CaH12O6I2 (P321) | HSE06 | calculated band gap 4.54 eV